{"formula": "SiO2", "sg": "Cmce", "case": "ε = +1.5% along [010], all other strain components zero", "xc": "PBE+D3(BJ)", "computed band gap [eV]": 6.20, "observed": "unstrained SiO2 (phase not stated): band gap 8.6 eV (bulk)"}
{"formula": "YTaO4", "sg": "P-4m2", "xc": "AM05", "computed band gap [eV]": 2.27, "observed": "YTaO4 (phase not stated): optical gap 5.2 eV (luminescence excitation spectrum)"}